DFT results

amorphous InGaZnO4 (cooled at 270 K/ps), O atom (bonded to 1 In, 1 Ga and 1 Zn; 2.80 Å from the defect) at an O vacancy (charge 0; the missing O was bonded to 2 In and 1 Ga; nearest metals In at 1.0 Å, In at 2.2 Å, Ga at 2.9 Å, Ga at 3.4 Å and Zn at 3.7 Å) by r2SCAN (remark: such values missed their lab check; a learned potential made the glass; the structure isn't a minimum in HSE06) → quadrupole coupling C_Q of ¹⁷O 5.32 MHz, field-gradient asymmetry η 0.29
amorphous mixed oxide of indium, gallium and zinc in the atomic proportions 1:4:1, O atom (bonded to 3 Ga at 1.79 to 2.08 Å), defect-free, quenched sample 1 by r2SCAN with semicore states (remark: such values missed their lab check; a learned potential made the glass) → quadrupole coupling C_Q of ¹⁷O 4.35 MHz
amorphous mixed oxide of indium, gallium and zinc in the atomic proportions 1:2:1, O atom (neighbours Ga at 1.81 Å (which has 4 O), Zn at 1.95 Å (4 O), In at 2.28 Å (4 O); 3.19 Å from the defect) at an O vacancy (charge 0; the missing O was bonded to 1 In and 2 Ga; nearest metals Ga at 1.4 Å, In at 1.7 Å, Ga at 2.9 Å, Zn at 3.3 Å and Ga at 3.4 Å) by HSE06 on r2SCAN geometries (remark: such values missed their lab check; a learned potential made the glass) → quadrupole coupling C_Q of ¹⁷O 4.89 MHz, field-gradient asymmetry η 0.40
amorphous mixed oxide of indium, gallium and zinc in the atomic proportions 4:2:3, O atom (bonded to 1 In, 1 Ga and 1 Zn; 3.92 Å from the defect) at an O vacancy (charge 0; the missing O was bonded to 2 In, 1 Ga and 1 Zn; nearest metals In at 1.7 Å, Zn at 1.9 Å, In at 2.5 Å, Ga at 2.6 Å and Zn at 3.5 Å) by LAK on r2SCAN geometries (remark: such values missed their lab check; a learned potential made the glass; it may ionize in a larger cell) → quadrupole coupling C_Q of ¹⁷O 4.22 MHz
amorphous In-Ga-Zn oxide (In:Ga:Zn = 10:1:1), O atom (bonded to 2 In and 2 Zn; 3.34 Å from the defect) at interstitial H (charge -1; as a hydroxyl; nearest metals Zn at 2.5 Å, In at 2.6 Å, In at 2.7 Å, In at 3.4 Å and In at 3.6 Å) by LAK on r2SCAN geometries (remark: such values missed their lab check; a learned potential made the glass; it may ionize in a larger cell; metals trap two of the electrons, and in HSE06 such forms are almost never as stable as charge +1; includes a lasting rearrangement of the glass) → quadrupole coupling C_Q of ¹⁷O 1.93 MHz
amorphous mixed oxide of indium, gallium and zinc in the atomic proportions 2:1:1, O atom (bonded to 3 In and 1 Zn at 1.97 to 2.26 Å), defect-free, quenched sample 3 by r2SCAN (remark: such values missed their lab check; a learned potential made the glass) → quadrupole coupling C_Q of ¹⁷O 1.93 MHz, field-gradient asymmetry η 0.74
amorphous mixed oxide of indium, gallium and zinc in the atomic proportions 3:2:1, O atom (bonded to 2 In and 1 Zn; 3.56 Å from the defect) at an O vacancy (charge +2; the missing O was bonded to 4 In; nearest metals In at 2.4 Å, In at 2.6 Å, In at 2.6 Å, In at 2.7 Å and Ga at 3.8 Å) by HSE06 on r2SCAN geometries (remark: such values missed their lab check; a learned potential made the glass) → quadrupole coupling C_Q of ¹⁷O 5.12 MHz
amorphous In-Zn-O with In:Zn = 1:1, O atom (bonded to 3 In and 1 Zn at 2.00 to 2.25 Å), defect-free, quenched sample 2 by r2SCAN (remark: such values missed their lab check; a learned potential made the glass) → quadrupole coupling C_Q of ¹⁷O 2.38 MHz, field-gradient asymmetry η 0.57
non-crystalline Ga2O3, O atom (bonded to 2 Ga; 2.69 Å from the defect) at interstitial H (charge -1; as a hydroxyl; nearest metals Ga at 2.4 Å, Ga at 2.5 Å, Ga at 2.5 Å, Ga at 2.6 Å and Ga at 2.9 Å) by HSE06 on r2SCAN geometries (remark: such values missed their lab check; a learned potential made the glass; metals trap two of the electrons, and in HSE06 such forms are almost never as stable as charge +1) → quadrupole coupling C_Q of ¹⁷O 5.34 MHz
amorphous mixed oxide of indium, gallium and zinc in the atomic proportions 1:3:2, O atom (neighbours Zn at 1.95 Å (which has 4 O), Zn at 2.02 Å (3 O), In at 2.08 Å (6 O), Zn at 2.09 Å (5 O); 2.64 Å from the defect) at an O vacancy holding two H (charge 0; as two H on metals; the missing O was bonded to 1 Ga and 3 Zn; nearest metals Ga at 1.8 Å, Zn at 2.0 Å, Zn at 2.2 Å, Zn at 2.2 Å and Ga at 3.0 Å) by LAK on r2SCAN geometries (remark: such values missed their lab check; a learned potential made the glass) → quadrupole coupling C_Q of ¹⁷O 2.56 MHz, field-gradient asymmetry η 0.70
amorphous In-Zn-O with In:Zn = 1:5, O atom (bonded to 1 In and 3 Zn; 2.83 Å from the defect) at interstitial H (charge +1; as a hydroxyl; nearest metals Zn at 2.4 Å, Zn at 2.4 Å, Zn at 2.4 Å, Zn at 2.5 Å and Zn at 2.5 Å) by r2SCAN (remark: such values missed their lab check; a learned potential made the glass; the sign means little, as η is near 1) → quadrupole coupling C_Q of ¹⁷O 2.25 MHz, field-gradient asymmetry η 0.93
amorphous In-Ga-Zn oxide (In:Ga:Zn = 3:1:2), O atom (bonded to 2 In and 1 Ga at 1.85 to 2.12 Å), defect-free, quenched sample 1 by r2SCAN (remark: such values missed their lab check; a learned potential made the glass) → quadrupole coupling C_Q of ¹⁷O 5.05 MHz, field-gradient asymmetry η 0.32
amorphous In-Ga-Zn oxide (In:Ga:Zn = 4:1:1), O atom (bonded to 2 In and 1 Ga; 3.32 Å from the defect) at interstitial H (charge +1; as a hydroxyl; nearest metals In at 2.6 Å, Zn at 2.6 Å, In at 2.7 Å, In at 2.8 Å and Ga at 3.2 Å) by r2SCAN (remark: such values missed their lab check; a learned potential made the glass) → quadrupole coupling C_Q of ¹⁷O 5.17 MHz, field-gradient asymmetry η 0.60
amorphous mixed oxide of indium, gallium and zinc in the atomic proportions 2:1:2, O atom (bonded to 2 In and 2 Zn; 2.77 Å from the defect) at interstitial H (charge -1; as a hydroxyl; nearest metals Zn at 2.4 Å, Zn at 2.4 Å, Zn at 2.6 Å, In at 2.9 Å and In at 3.0 Å) by r2SCAN (remark: such values missed their lab check; a learned potential made the glass; it may ionize in a larger cell; metals trap two of the electrons, and in HSE06 such forms are almost never as stable as charge +1; includes a lasting rearrangement of the glass) → quadrupole coupling C_Q of ¹⁷O 2.39 MHz, field-gradient asymmetry η 0.76
amorphous In-Zn oxide (In:Zn = 1:3), O atom (bonded to 2 In and 2 Zn; 3.27 Å from the defect) at interstitial H (charge -1; as H on metal; nearest metals Zn at 1.7 Å, Zn at 1.7 Å, Zn at 2.9 Å, In at 2.9 Å and Zn at 3.1 Å) by r2SCAN (remark: such values missed their lab check; a learned potential made the glass; usually not the lowest form at this charge) → quadrupole coupling C_Q of ¹⁷O 2.99 MHz, field-gradient asymmetry η 0.18
amorphous mixed oxide of indium, gallium and zinc in the atomic proportions 1:3:6, O atom (bonded to 2 In and 2 Zn; 3.20 Å from the defect) at interstitial H (charge -1; as a hydroxyl; nearest metals Zn at 2.4 Å, Ga at 2.4 Å, Zn at 2.6 Å, Ga at 2.9 Å and Zn at 3.2 Å) by HSE06 on r2SCAN geometries (remark: such values missed their lab check; a learned potential made the glass; it may ionize in a larger cell; metals trap two of the electrons, and in HSE06 such forms are almost never as stable as charge +1) → quadrupole coupling C_Q of ¹⁷O 2.80 MHz